r2SCAN+rVV10 predicts that PdAs2S4 (No. 143) has a volume per atom of 25.2 A^3/atom.

r²SCAN predicts that Sc2CaSrO5 (No. 11) (spin-unpolarized) has a volume per atom of 13.0 A^3/atom.

r²SCAN gives WZn3PrN5 (No. 4) a volume per atom of 13.6 A^3/atom.

r²SCAN predicts that Nb4Ge3 (No. 193) has a volume per atom of 16.6 A^3/atom.

r²SCAN gives Fe6SrSb (No. 12) a volume per atom of 18.4 A^3/atom.

r2SCAN+rVV10 gives InCs5Te4 (No. 111) a volume per atom of 67.6 A^3/atom.

r2SCAN+U gives InPtFeO5 (No. 55) a volume per atom of 11.4 A^3/atom.

r2SCAN+rVV10 gives CrGaGeS5 (No. 1) a volume per atom of 20.7 A^3/atom.